amorphous SiO₂ with 4.1 F/nm², ligand transfer F* + AlH(CH3)2 → H* + AlF(CH3)2, which hands H to a top Si atom (originally bonded to 3 O and 1 F), A = 1.45 nm² per surface cell by transition-state theory on HSE06-D3(BJ)//r2SCAN+rVV10 (remark: r2SCAN+rVV10 missed its lab check on barriers; a higher saddle may lie on the way; one patch of a glass that a learned potential made; the surface is metastable, as it has a lower form) → common logarithm of the reaction frequency per free site in s⁻¹ at 150 °C, gas supplied at 1 Torr 2.6, common logarithm of the reaction frequency per free site in s⁻¹ at 250 °C, gas supplied at 1 Torr 2.2, common logarithm of the reaction frequency per free site in s⁻¹ at 350 °C, gas supplied at 1 Torr 1.9, log10 of the rate constant (s⁻¹) from the adsorbed state at 150 °C 6.3, log10 of the rate constant (s⁻¹) from the adsorbed state at 250 °C 7.2, log10 of the rate constant (s⁻¹) from the adsorbed state at 350 °C 7.9
Si(100)-(2×1):Cl with one Cl per dimer atom, etch step (*Si)2(*SiCl)SiCl + CF3(g) → (*Si)(*SiCl)SiCl(CF3) + *Si• (CF3• breaking the Si-Si back bond), 1.18 nm² slab model by transition-state theory on RPBE//r2SCAN+rVV10 (remark: r2SCAN+rVV10 missed its lab check on barriers; a higher saddle may lie on the way; a lower path may exist; semilocal DFT tends to lower or remove radicals' barriers) → decadic logarithm of the barrier-crossing frequency per vacant site in s⁻¹ from the gas at 1 Torr and 25 °C -30.9, decadic logarithm of the barrier-crossing frequency per vacant site in s⁻¹ from the gas at 1 Torr and 250 °C -17.2, decadic logarithm of the barrier-crossing frequency per vacant site in s⁻¹ from the gas at 1 Torr and 600 °C -9.7
Ge(100)-(2×1):H,SH in which every dimer carries one SH and one H and every SH sits on the same side of the row, etch step (*Ge)2(*GeH)Ge(SH) + HCl(g) → (*Ge)(*GeH)GeCl(SH) + *GeH (HCl breaking the Ge-Ge back bond), at the site Ge, initially S at 2.26 Å and Ge at 2.45, 2.46, 2.50 Å, surface cell of 1.28 nm² by transition-state theory on HSE06-D3(BJ)//r2SCAN+rVV10 (remark: r2SCAN+rVV10 missed its lab check on barriers; a lower path may exist) → common logarithm of the reaction frequency per free site in s⁻¹ at 25 °C, gas supplied at 1 Torr -15.0, common logarithm of the reaction frequency per free site in s⁻¹ at 250 °C, gas supplied at 1 Torr -7.4, common logarithm of the reaction frequency per free site in s⁻¹ at 600 °C, gas supplied at 1 Torr -3.2, log10 of the rate constant (s⁻¹) from the adsorbed state at 25 °C -10.0, log10 of the rate constant (s⁻¹) from the adsorbed state at 250 °C -0.2, log10 of the rate constant (s⁻¹) from the adsorbed state at 600 °C 5.1